[r2SCAN] W substituting for Cu at the Σ5 (310)[001] symmetric tilt grain boundary in θ-CuAl2, substituting for Cu 1.3 Å from the boundary plane, one solute atom per 0.91 nm² (remark: not checked against measurements; the solute relaxes over 1 Å off that site): segregation energy relative to a substitutional site in bulk CuAl2 (negative = favorable segregation) = -0.30 eV